Compound  Symmetry  Theory  Remark  Electron effective mass [m_e]
Rb₂CdZnF₆  No. 225  GGA-PBEsol  -  0.42
Al₂STeSe  No. 9  SCAN+rVV10  doubtful  0.37
Cd₆Se₃STe₂  No. 5  GGA-PBEsol  -  0.05
wurtz-stannite Ag₂CdSiS₄  -  mTASK  -  0.28